First-principles data

We ran r²SCAN with independent particles and HSE06's gap, where absorption reaches 1 per μm on Li<sub>2</sub>MgCdHfO<sub>5</sub> (space group C2) (gap: HSE06, wavelength: 589, thickness: 500) (remark: 0.45 eV above the gap) and found that its photon energy at which absorption reaches 1 per μm is 5.33 eV.

When Na<sub>4</sub>CaCd<sub>3</sub>Zr<sub>2</sub>O<sub>10</sub> (space group P-1) (gap: HSE06, wavelength: 589, thickness: 500) is calculated with r²SCAN with independent particles and HSE06's gap, where absorption reaches 1 per μm (remark: by direct transitions alone, 0.50 eV above the indirect gap), the photon energy at which absorption reaches 1 per μm is 4.57 eV.